crystal; system; functional; remark; result
amorphous phase of In-Ga-Zn-O with 1:1:2 cation stoichiometry; O atom (bonded to 3 Zn at 1.88 to 1.91 Å), defect-free, melt-quenched sample 2; HSE06 on r2SCAN geometries; "such values missed their lab check; a learned potential made the glass"; ¹⁷O NMR quadrupolar coupling parameter C_Q 4.94 MHz
amorphous In-Ga-Zn oxide (In:Ga:Zn = 2:1:1); "O atom (bonded to 4 In; 3.49 Å from the defect) at interstitial H (charge -1; as a hydroxyl; nearest metals Ga at 2.4 Å, In at 2.7 Å, In at 2.7 Å, In at 2.8 Å and In at 2.8 Å)"; HSE06 on r2SCAN geometries; "such values missed their lab check; a learned potential made the glass; metals trap two of the electrons, and in HSE06 such forms are almost never as stable as charge +1; the sign means little, as η is near 1"; ¹⁷O NMR quadrupolar coupling parameter C_Q 1.98 MHz
amorphous InGaZnO4 of low density (4.75 g/cm³); "O atom (bonded to 1 In and 2 Ga; 3.07 Å from the defect) at interstitial H (charge -1; as H on metal; nearest metals Zn at 1.7 Å, In at 2.2 Å, In at 2.2 Å, Ga at 2.9 Å and In at 3.3 Å)"; LAK on r2SCAN geometries; "such values missed their lab check; a learned potential made the glass; usually not the lowest form at this charge; includes a lasting rearrangement of the glass"; ¹⁷O NMR quadrupolar coupling parameter C_Q 5.61 MHz
amorphous In-Ga-O with In:Ga = 2:1; "O atom (bonded to 3 In and 1 Ga; 2.57 Å from the defect) at an O vacancy holding two H (charge 0; as two H on metals; the missing O was bonded to 4 In; nearest metals In at 2.1 Å, In at 2.2 Å, In at 2.6 Å, In at 2.6 Å and In at 3.5 Å)"; r2SCAN; "such values missed their lab check; a learned potential made the glass"; "¹⁷O NMR quadrupolar coupling parameter C_Q 2.28 MHz; EFG asymmetry parameter η 0.79"